Calculated properties

We ran PBEsol on F₆Fr₂RhTl(110) surface in Fm-3m (6.5 Å thick) and found that its IP is 4.52 eV.
When MgO₃Ti(100) surface in P-1 (20.1 Å thick) is calculated with r2SCAN, the IP is 5.81 eV.
When a sheet of Pt₄S₃Se₅ in Pm (2-layer stack) is calculated with rVV10 (remark: doubtful), the IP is 5.26 eV.
When a (010) film of CdHgMgS₃ (film thickness ca. 8 Å, Miller indices {100} in the underlying tetragonal lattice, Te substitution at the outermost S positions) is calculated with HSE06, the IP is 5.24 eV.
When a sheet of BSe in Fmm2 (1 layer) is calculated with LDA, the IP is 5.90 eV.
We ran HSE12 on a substitutional bromine impurity at the iodine site in a sheet of AcIPt (with 5.56% bromine) (remark: doubtful: the step to a band edge, which was taken from another method's bands, may not hold here) and found that its IP is 5.07 eV.
When Al₄As₃InP₂(100) surface in Imm2 (8.0 Å thick) is calculated with PBEsol+D3(BJ), the IP is 5.10 eV.
When a sheet of Sb4Se5S is calculated with LDA (remark: doubtful), the IP is 5.46 eV.